First-principles data

Formula; Symmetry; Functional; Result
Ba2SrIn3; No. 65; r²SCAN; "λ at the reflectance dip 720 nm; reflectance R(λ_dip) 57 %"
RbCuMoCl6; No. 5; HSE; calculated energy band gap 1.64 eV
TaV2Ru; No. 216; r²SCAN; total magnetic moment per atom 0.18 Bohr magnetons per atom
Rb2SeBr4Cl2; No. 139; r2SCAN+rVV10 shifted to the HSE06 gap; "refractive index for 589 nm light polarised normal to the c axis 2.62; refractive index at 589 nm for light polarized along c 2.25"
CsNaCeS3; No. 11; r2SCAN+SOC; r²SCAN bandgap including SOC 1.25 eV
Sr2ZnBiSb; No. 36; r2SCAN+rVV10; "shear modulus 20.5 GPa; Young's modulus (Y) 51.6 GPa; transverse contraction ratio 0.26; mass per unit volume 5.87 g cm⁻³; bulk modulus of elasticity 32.5 GPa; universal anisotropy 1.3"
NaBa4Ru3O12; P63mc; r²SCAN; "shear modulus 53.1 GPa; Young's modulus (Y) 136 GPa; transverse contraction ratio 0.28; mass per unit volume 6.31 g cm⁻³; bulk modulus of elasticity 102 GPa; universal anisotropy 0.12"
MnInMoF6; P-31c; r2SCAN+U; "effective mass of conduction electrons within the a–b plane 0.91 mₑ; electron effective mass m_e* along the c direction 0.97 mₑ"
YPaS3; No. 62; r²SCAN; DOS(E_F) 0.33 per eV per atom
CsCdInAs2; No. 12; r2SCAN+rVV10 shifted to the HSE06 gap; "refractive index in the long-wavelength limit 3.05; ε_inf 9.29; n(589 nm) 3.50; zero-frequency electronic birefringence Δn(0) 0.280; 589 nm birefringence 0.597; direct optical absorption onset E_onset at 1 μm⁻¹ 1.01 eV"
YAl6; No. 125; r²SCAN; "interband contribution to ε_2 at 0.5 eV 73; interband contribution to ε_2 at 0.75 eV 75; interband contribution to ε_2 at 1 eV 54; interband contribution to ε_2 at 1.25 eV 47; interband contribution to ε_2 at 1.5 eV 40; interband contribution to ε_2 at 2 eV 34"
CaMnGe2O7; No. 5; r2SCAN+U; total magnetic moment per atom 0.27 Bohr magnetons per atom
FeHCl4; No. 11; r2SCAN+U+rVV10; "hole effective mass at 24° from the a* axis 7.2 mₑ; effective mass of holes in the b direction 9.0 mₑ; hole effective mass along a direction 3° from [10−1] 11 mₑ"
spinel CuRh2S4; Fd-3m; r²SCAN; highest ν_NQR(S) 0.543 MHz
C18H28Cl2F10P2Pd; No. 2; HSE; "calculated E_g (direct) 3.92 eV; calculated band gap including spin-orbit coupling 3.88 eV"
Mg30CoAlO32; No. 123; r2SCAN+U; "shortest Al–O bond length 1.87 Å; shortest Mg–O bond length 2.01 Å; shortest Co–O bond length 2.18 Å"